Simulation summary

[r2SCAN+rVV10] GaY₂S (Cmcm, #63): K_0 = 86 GPa
[DFT-r2SCAN] PbHg₃Ni (R3̄m, #166) (remark: the magnetic order is undecided): magnetization M = 0.0 Bohr magnetons per atom
[DFT-r2SCAN] La₂RaO₄ (Pnma, #62), (201) face: surface energy γ = 0.8 J/m²
[HSE06+D3] AlCsTe₂ (I4̄2d, #122): magnetization M = 0.0 Bohr magnetons per atom
[DFT-r2SCAN] GaNi₂La (Pmma, #51): magnetization M = 0.0 Bohr magnetons per atom
[r2SCAN+rVV10] NbXeF₇ (P2₁/c, #14): heat of formation = -2.5 eV atom⁻¹
[DFT-r2SCAN] Cr₂SbO₆ (P4₂/mnm, #136): heat of formation = -2.0 eV atom⁻¹
[DFT-r2SCAN] Pt₃Co (R3̄m, #166): maximum on-site magnetic moment = 2.22 μB, saturation magnetization = 0.61 T, magnitude of the spin polarization at the Fermi level = 32 %, E(lowest non-FM order) − E(FM) = 7 meV per magnetic atom [measured: Pt3Co (L1_2 ordered, Pm-3m): ordered moment = 1.64 μB (for Co, bulk, chemically ordered, polarized neutron scattering); Pt3Co (Pm-3m): saturation magnetisation = 0.377 T]